Calculated properties

SnHf2SiO8 (space group #6) by DFT (PBEsol) -> hole mass (harmonic mean over directions) 1.849 m_e, highest zone-centre vibration of the computed cell 863.3 cm⁻¹